The reaction [CO2]H* + RuO4 → [CO2]ORuO2(OH)* at a full inhibitor layer of HCOOH (bound by HCOOH + OH* → CHO2* + H2O; 1.4 per nm²) on methylated a-SiO$_{2}$ (SiOCH model) with 2.8 Si-CH$_{3}$ and 1.4 OH per nm² (cell footprint 1.45 nm²) was studied in r²SCAN+rVV10 (remark: not checked against measurements; one patch of a glass that a learned potential made; the slab may have a lower form), where its transition-state energy (relative to the separated reactants) equals 0.34 eV, its activation barrier (from the adsorbed state) equals 0.90 eV and its reaction energy (from the separated reactants to the adsorbed products) equals -1.98 eV.